An ordered monolayer of the phosphonic acid C12H27O3P (R-PO(OH)2 → RPO3H* + ½ H2, R = dodecyl) on (111) face of bare iridium (3.93 molecules per nm², 1 per cell) was studied in rev-vdW-DF2 (remark: this kind of calculation missed its lab check; such tilts were far too large), where its tail-group tilt (from surface normal) equals 48 degrees.
An ordered monolayer of the carboxylic acid C12H24O3 (R-COOH → RCOO* + ½ H2, R = 11-hydroxyundecyl) on bare Mo(110) (3.58 molecules per nm², 1 per cell) was studied in rev-vdW-DF2 (remark: this kind of calculation missed its lab check; such tilts were far too large; a carboxylate has bent over, and binds through its carbon too), where its tail-group tilt (from surface normal) equals 52 degrees.
Within rev-vdW-DF2, an ordered monolayer of the amine C4H11N (R-NH2 → RNH2*, R = butyl) on (111) face of bare copper (3.64 molecules per nm², 1 per cell) (remark: this kind of calculation missed its lab check; such tilts were far too large) is found to have a tail-group tilt (from surface normal) of 60 degrees.
An ordered monolayer of the sulfonic acid C18H38O3S (R-SO3H → RSO3* + H*, R = octadecyl, H* on a surface anion) on bare monoclinic HfO2(-111) (2.29 molecules per nm², 1 per cell) was studied in rev-vdW-DF2 (remark: this kind of calculation missed its lab check; such tilts were far too large), where its tail-group tilt (from surface normal) equals 67 degrees.
Within rev-vdW-DF2, an ordered monolayer of the thiol C12H26S (R-SH → RS* + H*, R = dodecyl, H* on a surface anion) on bare Cu2O(111) (3.23 molecules per nm², 1 per cell) (remark: this kind of calculation missed its lab check; such tilts were far too large; a non-stoichiometric surface may be more stable; includes a rearrangement of the surface) is found to have a tail-group tilt (from surface normal) of 51 degrees.
Within rev-vdW-DF2, an ordered monolayer of the alcohol C18H38O (R-OH → RO* + H*, R = octadecyl, H* on a surface anion) on bare α-Al2O3(0001) (5.11 molecules per nm², 1 per cell) (remark: this kind of calculation missed its lab check; such tilts were far too large) is found to have a tail-group tilt (from surface normal) of 30 degrees.
Within rev-vdW-DF2, an ordered monolayer of the aminosilane C15H35NSi (O-H* + R-SiMe2(NMe2) → O-SiMe2R* + HNMe2, R = undecyl) on β-Si3N4(0001) with 6.0 OH and 6.0 NH per nm² (2 molecules per nm², 1 per cell) (remark: this kind of calculation missed its lab check; such tilts were far too large) is found to have a tail-group tilt (from surface normal) of 67 degrees.
An ordered monolayer of the phosphonic acid C12H27O3P (R-PO(OH)2 → RPO3* + H2, R = dodecyl) on (111) face of bare gold (4.58 molecules per nm², 1 per cell) was studied in rev-vdW-DF2 (remark: this kind of calculation missed its lab check; such tilts were far too large; without the herringbone reconstruction), where its tail-group tilt (from surface normal) equals 38 degrees.